The reaction Ru(EtCp)2 → C14H17Ru* + H* (by C-H scission, on the surface's metal atoms; Ru(EtCp)2 = bis(ethylcyclopentadienyl)ruthenium) at a full inhibitor layer of methanethiol (bound by MeSH → CH3S* + ½ H2; 6.2 per nm²), less one molecule per cell, on clean (100) surface of TiN (1.78 nm² cell) was studied in r2SCAN+rVV10 (remark: not checked against measurements), where its ΔE_r for forming the adsorbed products from the non-interacting reactants equals 1.32 eV.
The reaction Mo(CO)6 → Mo(CO)5* + CO* at a full inhibitor layer of acetylacetone (enol) (bound by Hacac → C5H7O2* + ½ H2; 2.7 per nm²) on bare W(110) (1.48 nm² cell) was studied in optB88-vdW//r2SCAN+rVV10 (remark: not checked against measurements; other bonds change too; the inhibitors move aside, over an unknown barrier), where its ΔE_r for forming the adsorbed products from the non-interacting reactants equals 0.52 eV.
the decomposition of surface-bound CH₃CH₂C(O)CHCHCHCH to surface-bound CH₃CHC(O)CHCHCHCH and hydrogen adatom on Ni(111) was studied in RPBE//rev-vdW-DF2 (remark: not checked against measurements; close to its periodic image, so may depend on the cell's size), where its reaction energy at infinite separation of the adsorbed species equals 0.04 eV.
Within optB88-vdW//rev-vdW-DF2, the reaction BC* → B* + C* on Si-terminated tetragonal MoSi2(112) (remark: not checked against measurements; the surface itself rearranges; an adsorbed atom has sunk below the surface) is found to have a reaction energy at infinite separation of the adsorbed species of 0.78 eV.
The reaction [C4H10O3P]* + Ru(tmm)(CO)3 → [C4H10O3P]Ru(tmm)(CO)2* + CO (Ru(tmm)(CO)3 = tricarbonyl(trimethylenemethane)ruthenium) at a full inhibitor layer of butylphosphonic acid (bound by BuPO3H2 + OH* → PC4H10O3* + H2O; 3.4 per nm²) on amorphous SiO2 with 4.1 OH per nm² (1.45 nm² cell) was studied in HSE06-D3(BJ)//r2SCAN+rVV10 (remark: not checked against measurements; one patch of a glass that a learned potential made; the slab has a lower form), where its ΔE_r for forming the adsorbed products from the non-interacting reactants equals 0.59 eV and its E(separated products) − E(separated reactants) equals 0.88 eV.
C₂H₄* dissociation to CH₂CH* + H* on the CoSi(100) surface exposing both Co and Si was studied in rev-vdW-DF2 (remark: not checked against measurements), where its reaction energy at infinite separation of the adsorbed species equals 0.14 eV.
Within RPBE//rev-vdW-DF2, conversion of adsorbed cyclic CCCHCHCH into adsorbed CHCHCHCC on Al₃Ta(110) with Al termination (remark: not checked against measurements) is found to have a reaction energy at infinite separation of the adsorbed species of 0.19 eV.
The etch step *RuO + *F → RuOF(g) (the Ru is an adatom, and takes F from the terrace) on Ru(0001) with a terrace F coverage of 1.0 nm⁻² (1.01 nm² cell) was studied in RPBE//r2SCAN+rVV10 (remark: not checked against measurements; a structure isn't fully relaxed), where its reaction energy with the adsorbed products as the final state equals -0.31 eV and its reaction energy to the adsorbed product in its most stable configuration found equals -0.78 eV.
Within ωB97M-V//r2SCAN+rVV10, the reaction [C4H9S]* + Hf(OtBu)4 → OtBu* + [C4H9S]Hf(OtBu)3 (Hf(OtBu)4 = tetrakis(tert-butoxo)hafnium) at a full inhibitor layer of butanethiol (bound by BuSH + OH* → C4H9S* + H2O; 3.3 per nm²), less one molecule per cell, on amorphous HfO2 with 6.7 OH per nm² (1.19 nm² cell) (remark: not checked against measurements; one patch of a glass that a learned potential made) is found to have an E(separated products) − E(separated reactants) of 1.34 eV.
Within RPBE//rev-vdW-DF2, NCHCHN* dissociation to CHCHN* + N* on the NiAl(110) surface exposing both Al and Ni (remark: not checked against measurements) is found to have a reaction energy at infinite separation of the adsorbed species of 0.69 eV.
CH₃CHCH* dissociation to CH₃CCH* + H* on the IrAl(110) surface exposing both Al and Ir was studied in optB88-vdW//rev-vdW-DF2 (remark: not checked against measurements), where its reaction energy at infinite separation of the adsorbed species equals -0.57 eV.
The reaction [C4H7O2]* + MoO2Cl2 → Cl* + [C4H7O2]MoO2Cl at a full inhibitor layer of butanoic acid (bound by nPrCOOH + NH2* → C4H7O2* + NH3; 4.3 per nm²), less one molecule per cell, on amorphous Si3N4 with 4.3 NH2 and 4.3 NH per nm² (1.16 nm² cell) was studied in HSE06-D3(BJ)//r2SCAN+rVV10 (remark: not checked against measurements; its edge-sharing tetrahedra may be unusually reactive; one patch of a glass that a learned potential made; the slab has a lower form), where its ΔE_r for forming the adsorbed products from the non-interacting reactants equals -0.27 eV and its E(separated products) − E(separated reactants) equals 0.62 eV.
Within rev-vdW-DF2 on r2SCAN+rVV10 geometries, the reaction Ge-S + H2O → Ge-OH + H-S of one molecule with one Ge-S bond in amorphous phase of GeS₂ (lowest found in a search over such bonds) (remark: the same calculation in r2SCAN+rVV10 missed its lab check on reaction energies; a learned potential made the glass; the attacked bond doesn't fully break) is found to have a net reaction energy E_rxn (reference: molecule in vacuum and empty glass matrix, negative values favorable) of -0.66 eV.
the reaction MoO2Cl* → MoO2* + Cl* on Mo(111) was studied in optB88-vdW//rev-vdW-DF2 (remark: this method puts whole depositions too far uphill), where its reaction energy at infinite separation of the adsorbed species equals -0.07 eV.
the reaction SiC* → C* + Si* on Si-terminated Mo3Si(110) was studied in optB88-vdW//rev-vdW-DF2 (remark: not checked against measurements), where its reaction energy at infinite separation of the adsorbed species equals 0.51 eV.
the dissociation step *Co(CO)(NO) → *Co(NO) + *CO on the (110) facet of CoSi₂ terminated by both Co and Si was studied in RPBE//rev-vdW-DF2 (remark: this method puts whole depositions too far uphill), where its reaction energy at infinite separation of the adsorbed species equals -0.69 eV.